First-principles data

compound	symmetry	case	method	E(ε) − E(0) [meV/atom]	mean in-plane stress σ∥ (positive = tensile) [GPa]
GeBi2Te4	R3m	+1.5% biaxial strain in the (0001) plane	rVV10	2.910	0.893